Crystal, Symmetry, Method, Remark, Result
CuPd7S8, P-4, DFT (r2SCAN), -, max. atomic moment 0.22 μ_B; μ_0M 0.00 T; magnitude of the spin polarization at the Fermi level 0.00 %; energy of the lowest non-ferromagnetic order relative to the ferromagnetic state -10 meV per magnetic atom
Mn2Ni3Ga, No. 194, DFT (r2SCAN), -, max. atomic moment 3.99 μ_B; μ_0M 0.00 T; magnitude of the spin polarization at the Fermi level 0.00 %; energy of the lowest non-ferromagnetic order relative to the ferromagnetic state -7 meV per magnetic atom
FeAl10Mo9O30, No. 1, r2SCAN+U, -, max. atomic moment 3.66 μ_B; μ_0M 0.00 T; energy of the lowest non-ferromagnetic order relative to the ferromagnetic state -110 meV per magnetic atom
AgZn7Ta16O48, C2/m, r2SCANh, the magnetic order is undecided, max. atomic moment 0.53 μ_B; μ_0M 0.01 T
Co2Pd3, No. 139, DFT (r2SCAN), -, max. atomic moment 2.23 μ_B; μ_0M 0.89 T; magnitude of the spin polarization at the Fermi level 64 %; energy of the lowest non-ferromagnetic order relative to the ferromagnetic state 29 meV per magnetic atom
Ac5Si4, No. 62, DFT (r2SCAN), -, max. atomic moment 0.09 μ_B; μ_0M 0.04 T; magnitude of the spin polarization at the Fermi level 16 %
La5Ni3Ga2Si3BrF, No. 160, DFT (r2SCAN), the magnetic order is undecided, max. atomic moment 0.10 μ_B; μ_0M 0.00 T; magnitude of the spin polarization at the Fermi level 4 %; energy of the lowest non-ferromagnetic order relative to the ferromagnetic state 1 meV per magnetic atom
AgVP2S6, No. 13, r2SCAN+rVV10, -, max. atomic moment 1.63 μ_B; μ_0M 0.00 T; energy of the lowest non-ferromagnetic order relative to the ferromagnetic state -78 meV per magnetic atom
HfTi2Os, No. 225, DFT (r2SCAN), -, max. atomic moment 0.69 μ_B; μ_0M 0.42 T; magnitude of the spin polarization at the Fermi level 12 %; energy of the lowest non-ferromagnetic order relative to the ferromagnetic state 9 meV per magnetic atom
Ti6BN3, No. 11, DFT (r2SCAN), the magnetic order is undecided, max. atomic moment 0.08 μ_B; μ_0M 0.03 T; magnitude of the spin polarization at the Fermi level 4 %; energy of the lowest non-ferromagnetic order relative to the ferromagnetic state 0.0 meV per magnetic atom
Ca3AlV12O32, P1, hybrid DFT (HSE06), the magnetic order is undecided, max. atomic moment 1.47 μ_B; μ_0M 0.09 T; energy of the lowest non-ferromagnetic order relative to the ferromagnetic state 1 meV per magnetic atom
Mn3NiGe3, No. 62, DFT (r2SCAN), -, max. atomic moment 3.52 μ_B; μ_0M 1.13 T; magnitude of the spin polarization at the Fermi level 28 %; energy of the lowest non-ferromagnetic order relative to the ferromagnetic state 13 meV per magnetic atom